Simulation summary

Calculations on the point defect V_{Al}⁰ in orthorhombic AlO6Si2 (space group No. 21) (36-atom cell, chemical potentials of the pure elements) with r2SCAN yield a ΔEf of 16.22 eV.

With LDA, we obtain for the point defect O_{i}⁰ in monoclinic Pb2S2SeSn (space group No. 6) (24-atom cell, chemical potentials of the pure elements) (remark: doubtful: it includes the strain energy of another functional's geometry) a ΔEf of -1.21 eV.

Calculations on the point defect Ga_{As}⁰ (site 2 of 8) in monoclinic ordered In0.5Ga0.375Al0.125As (space group No. 6) (32-atom cell, chemical potentials of the pure elements) with HSE06 (remark: doubtful: it includes the strain energy of another functional's geometry) yield a ΔEf of 2.45 eV.

With PBEsol, we obtain for the point defect Li_{Ti}⁰ in orthorhombic LiNOTi (space group No. 59) (32-atom cell, chemical potentials of the pure elements) a ΔEf of 7.40 eV.

With SevenNet-l3i5 (machine-learned potential), we obtain for a neutral Ni vacancy in NiCuAl3 (space group P3m1) (30-atom cell, from the pure elements) a ΔEf of 2.00 eV.

With r2SCAN, we obtain for the point defect Cu_{Sc}⁰ (12-fold site) in monoclinic Cu2Sc2Si3 (space group No. 11) (28-atom cell, chemical potentials of the pure elements) a ΔEf of 3.07 eV.

Calculations on the point defect H_{i}⁰ in monoclinic Al6As6GaSb (space group No. 8) (42-atom cell, chemical potentials of the pure elements) with PET-OMat-S+D3(BJ) (machine-learned potential) yield a ΔEf of 1.13 eV.

With PET-MAD-S 1.6 (machine-learned potential), we obtain for the point defect Ga_{i}⁰ in tetragonal Ag4Ga3MgSr2 (space group No. 115) (30-atom cell, chemical potentials of the pure elements) a ΔEf of 1.07 eV.

With vdW-DF3-opt1, we obtain for the point defect V_{Y}⁰ in tetragonal InN3ScY (space group No. 129) (48-atom cell, chemical potentials of the pure elements) (remark: doubtful: it includes the strain energy of another functional's geometry) a ΔEf of 9.07 eV.

With HSE06+D3(BJ), we obtain for the point defect V_{S}⁰ (site 2 of 4) in triclinic AsAuS4 (space group No. 2) (36-atom cell, chemical potentials of the pure elements) (remark: doubtful: it includes the strain energy of another functional's geometry) a ΔEf of 1.46 eV.

With r2SCAN, we obtain for the point defect V_{Ta}⁰ in rhombohedral C5Ta2Ti2W (space group No. 166) (40-atom cell, chemical potentials of the pure elements) a ΔEf of 4.96 eV.

Calculations on the point defect V_{O}⁰ (site 2 of 4) in rhombohedral Cu2O4Zn (space group No. 160) (28-atom cell, chemical potentials of the pure elements) with LDA (remark: doubtful: it includes the strain energy of another functional's geometry) yield a ΔEf of 0.75 eV.